{"formula": "low-density non-crystalline InGaZnO₄ (mass density 5.53 g/cm³)", "case": "In atom (bonded to 5 O; 3.25 Å from the defect) at an O vacancy (charge 0; the missing O was bonded to 2 In and 1 Ga; nearest metals In at 1.5 Å, In at 2.0 Å, Ga at 2.9 Å, Ga at 3.2 Å and In at 3.2 Å)", "xc": "HSE06 on r2SCAN geometries", "remark": "such values missed their lab check, which had only other elements; a learned potential made the glass", "¹¹⁵In quadrupole coupling C_Q (eQV_zz/h) [MHz]": -52}